crystal & system & theory & remark & lowest principal value of the elastic dipole tensor for q = +2, EF = E_VBM (positive = expansive) [eV] & intermediate principal value of the force dipole tensor (elastic dipole, positive for dilation of the crystal) in the +2 charge state, EF at the valence band top [eV] & most positive principal value of the elastic dipole tensor for charge state +2, Fermi level pinned at the VBM (positive for an expansive defect) [eV] \\
\hline
4H-carborundum & F–Sc defect pair (F(C)–Sc(Si)), most stable geometry for each charge state & DD-r2SCAN & not checked against measurements & 7.2 & 19.7 & 20.9 \\